First-principles data

| Crystal | Space group | Case | Method | Remark | Result | observed |
|---|---|---|---|---|---|---|
| NbMoC2 | #25 | +0.5% equibiaxial strain in (001) | DFT (r2SCAN) | - | lattice constant a 2.861 Å; lattice constant b 2.999 Å; lattice constant c 5.145 Å; density 8.008 g/cm³; mean distance to the nearest neighbour 2.217 Å; shortest distance from C to its first shell of neighbours 2.191 Å | - |
| Mg2TeS | P4/mmm | - | GW (G0W0@LDA) | - | calculated smallest direct gap 2.259 eV | - |
| ordered Sc0.25In0.5Al0.25N | #111 | same cell size and shape as ScGa2AlN4 | DFT (PBE) | - | static permittivity 10.0 | - |
| Fe4Co | #69 | [100] axis strained by +3%, remaining dimensions unchanged | DFT (PBEsol) | - | mean distance to the nearest neighbour 2.437 Å; shortest distance from Co to its first shell of neighbours 2.433 Å; longest distance from Co to its first shell of neighbours 2.443 Å | - |
| ordered Ge0.4Si0.6 | #12 | -2.4% equibiaxial strain in (001) | PET-OMAD-S (machine-learned potential) | - | energy relative to the unstrained cell 10.65 meV/atom; mean in-plane stress, positive in tension -3.494 GPa | - |
| SnGe2N4 | #74 | -1% equibiaxial strain in (001) | DFT (LDA) | - | calculated smallest direct gap 1.022 eV | - |
| 3R-WS2 | - | -1.6% uniaxial strain parallel to [11-20] | PBE+D3(BJ) | - | energy relative to the unstrained cell 3.561 meV/atom; uniaxial stress, positive in tension -4.080 GPa | - |
| ordered Ti0.5Hf0.5SnO4 | #2 | - | MS2 | - | calculated band gap 2.57 eV | - |
| Zr5TiN6 | #47 | - | DFT (PBEsol) | - | volume 11.4 Å³ per atom | - |
| ordered Mg0.5Cd0.5S0.75Se0.25 | #65 | -1% equibiaxial strain in (010) | HSE03 | - | calculated smallest direct gap 0.834 eV | - |
| Ba2ZrPbO6 | #123 | - | DFT (r2SCAN) | - | calculated smallest direct gap 2.078 eV | - |
| ordered SrZr0.5Ti0.5O3 | #25 | - | DFT (PBE) | - | energy of formation -3.21 eV per atom | - |
| CdGeO2Br2 | #25 | pressure: 6 GPa | PBE+D3(BJ) | - | volume 17.1 Å³ per atom | - |
| LiAlTi2O6 | #25 | pressure: 9 GPa | hybrid DFT (HSE06) | - | calculated smallest direct gap 2.984 eV | - |
| Sn3Ge2SiN8 | Pm | -0.75% uniaxial strain along [100] | DFT (PBE) | - | lattice constant a 8.209 Å; lattice constant b 3.254 Å; lattice constant c 8.318 Å; density 5.376 g/cm³; mean distance to the nearest neighbour 1.896 Å; shortest distance from N to its first shell of neighbours 1.748 Å | - |
| BaPbZr2O6 | #123 | - | DFT (PBEsol) | - | density 7.170 g/cm³; mean distance to the nearest neighbour 2.250 Å; lattice constant a 4.164 Å; lattice constant c 8.322 Å; mean distance from the Zr site to its 6 nearest neighbours 2.081 Å | - |
| Cd2AsI | #156 | - | PET-OMAD-S+D3(BJ) (machine-learned potential) | - | volume 31.1 Å³ per atom | - |
| wurtzite GaN | P63mc | - | hybrid DFT (HSE06) | - | calculated band gap 3.24 eV | band gap = 3.4 eV (2H) |
| SnSi2O6 | #21 | +1.2% uniaxial strain parallel to [010] | MACE-MPA-0 (machine-learned potential) | - | energy relative to the unstrained cell 0.421 meV/atom; uniaxial stress, positive in tension 0.701 GPa | - |
| GaBN2 | #189 | - | r2SCAN+rVV10 | - | lattice constant a 4.928 Å; lattice constant c 6.406 Å; density 4.014 g/cm³; mean distance to the nearest neighbour 1.559 Å | - |
| TaTiN2 | #44 | - | PET-OMat-S (machine-learned potential) | - | bulk modulus 298 GPa | - |
| ordered W0.5Mo0.5Se0.75Te1.25 | #156 | - | GLLB-SC | doubtful: the gap is so narrow that the bands may be inverted | hole mass (harmonic mean over directions) 0.696 m_e | - |
| Pb2SnSSe2 | #71 | - | r2SCAN+rVV10 | - | volume 27.3 Å³ per atom | - |
| ScVSi2 | #26 | [001] axis strained by +4.5%, remaining dimensions unchanged | DFT (r2SCAN) | - | calculated band gap 0.00 eV | - |